r²SCAN gives a neutral O interstitial in Hf10In3Sb3 (P-62m) (32-atom cell) a density of states within about 0.4 eV of the Fermi energy of 0.540 states/eV per atom. HSE06 predicts that a neutral Sb monovacancy (4-fold site) in Sr₂Rh₄NiSb₃ (P-4m2) (30-atom supercell) has a density of states within about 0.4 eV of the Fermi energy of 0.417 states/eV per atom, a spin polarization near E_F of -17.08 %, a total spin moment m_s of the cell of 4.22 μB and a largest local magnetic moment (spin contribution) of 1.313 μB. rVV10 gives Hf₃ZrSeTe₇ (Cm) a density of states within about 0.4 eV of the Fermi energy of 0.289 states/eV per atom. r²SCAN predicts that Ce₄Fe₃B₆ (R-3m) (remark: doubtful) has a density of states within about 0.4 eV of the Fermi energy of 0.946 states/eV per atom, a spin polarization near E_F of -19.91 % and a largest local magnetic moment (spin contribution) of 3.014 μB. MS-PBEl gives Zr substituting for Al in β1-Cu3Al (Fm-3m) (1 in 8) a density of states within about 0.4 eV of the Fermi energy of 0.334 states/eV per atom. r²SCAN gives In substituting for Ge in ZrCuGe (I4/mmm) (1 in 10) a density of states within about 0.4 eV of the Fermi energy of 0.361 states/eV per atom. LDA gives substitutional Bi on the Nb site (site 1 of 2) in HfTaNb₄N₆ (P-6m2) (25% Bi doping) a density of states within about 0.4 eV of the Fermi energy of 0.272 states/eV per atom. LDA gives Ir substituting for Rh (14-fold site) in Rh3NiAl4 (P4/mmm) (1 in 12) a density of states within about 0.4 eV of the Fermi energy of 0.363 states/eV per atom. PBEsol predicts that Rh₂Cu₅ (C2/c) has a density of states within about 0.4 eV of the Fermi energy of 0.973 states/eV per atom, a Voigt–Reuss–Hill shear modulus of 58.23 GPa, an E_Hill of 159.0 GPa, a Poisson's ratio ν_H in the Hill approximation of 0.365, a v_L (polycrystal) of 5.168 km/s and a transverse acoustic velocity v_T in polycrystalline form of 2.382 km/s. r²SCAN gives Hf₃Ti₂In₃ (P6₃/mcm) a density of states within about 0.4 eV of the Fermi energy of 0.946 states/eV per atom. PBEsol gives a neutral Mg-on-Sr antisite defect in Sr₃MgP (Pm-3m) (40-atom supercell) a density of states within about 0.4 eV of the Fermi energy of 0.886 states/eV per atom. PBEsol predicts that substitutional Cd on the Tl site in DyTl₃ (Pm-3m) (sublattice concentration 1/24) (remark: doubtful) has a density of states within about 0.4 eV of the Fermi energy of 1.515 states/eV per atom and a spin polarization near E_F of -71.71 %. PBEsol predicts that a neutral vacancy in face-centered cubic Ir (27-atom supercell) has a density of states within about 0.4 eV of the Fermi energy of 0.991 states/eV per atom. rev-vdW-DF2 gives Nb₂Mn₃Al (P6₃/mmc) a density of states within about 0.4 eV of the Fermi energy of 1.184 states/eV per atom, a spin polarization near E_F of 41.75 % and a largest local magnetic moment (spin contribution) of 0.882 μB. HSE06 predicts that Zr substituting for Mn in MnAl (P4/mmm) (1 in 16) has a density of states within about 0.4 eV of the Fermi energy of 0.378 states/eV per atom, a spin polarization near E_F of -29.28 %, a total spin moment m_s of the cell of 57.51 μB and a largest local magnetic moment (spin contribution) of 4.208 μB. WC predicts that substitutional Cd on the Au site in Ca₂Pd₃AuSi₄ (P-4m2) (sublattice concentration 1/4) has a density of states within about 0.4 eV of the Fermi energy of 0.453 states/eV per atom.